| formula | symmetry | system | theory | remark | result |
|---|---|---|---|---|---|
| gas-phase dissociative ionization e⁻ + BMe2(OEt) → BMe2⁺ + OEt + 2 e⁻ | - | - | r²SCAN-D4//ωB97X-D3(BJ) | not checked against measurements; a structure keeps a stray imaginary mode | Eth (thermochemical, 0 K) 11.56 eV |
| Mo(110) slab with a p(2×1) array of O adatoms in threefold-coordinated hollows (½ monolayer) | - | C atom (in C2H6N; bonded to 3 H and N; one of 2 alike) of the adsorbed product of the step SiMe3(NMe2) → SiMe3* + NMe2*, adsorbate coverage of 0.89 per nm² | PBEsol ΔSCF on r²SCAN+rVV10 geometries | its lab check passed, but had no case like this; the product may have lower forms | BE(C 1s) relative to the Fermi edge with single-line experimental calibration 285.12 eV |
| gaseous CrO2(NH2)2 | - | name: diamidodioxochromium | B2GP-PLYP-D3(BJ)//ωB97X-D3(BJ) | not checked against measurements; the double hybrid and the other functionals disagree; a structure keeps a stray imaginary mode | ionization energy without geometry relaxation 11.62 eV; adiabatic IE 11.44 eV; EA (vertical) -0.04 eV |
| BaAl2Si2 | I4/mmm | r2SCAN structure | r²SCAN + Boltzmann transport with a constant relaxation time | this method missed its lab check on Hall coefficients for a constant mean free path; a component's sign depends on the scattering that is assumed | low-field Hall coefficient R0 for H ∥ a at T = 295 K 5.41 ×10⁻¹⁰ m³/C; ordinary weak-field Hall coefficient at 295 K with the field along the c axis (negative for electron-like carriers) -4.23 ×10⁻¹⁰ m³/C; directionally averaged low-field Hall coefficient R0 at T = 295 K 2.20 ×10⁻¹⁰ m³/C |